Computed values

* a free-standing (011) film of 6 cation layers cut from polar orthorhombic (Pca21) HfO2, polar axis c, bare: one-shot HSE06 on r2SCAN+rVV10 orbitals and geometries (remark: not checked against measurements) energy of the crystal that it was cut from relative to the bulk monoclinic (P21/c) phase 71.9 meV per cation
* vacuum-separated ZrO2 (001) slab containing 8 cation planes and constructed from the tetragonal structure (space group P42/nmc), orientation given for a 3.6 × 3.6 × 5.2 Å bulk cell, top and bottom each with 2 × (O exchanged for 2 F) per 26 Å²: r2SCAN on r2SCAN+rVV10 geometries (remark: not checked against measurements) energy of the crystal that it was cut from relative to the bulk monoclinic (P21/c) phase 79.8 meV per cation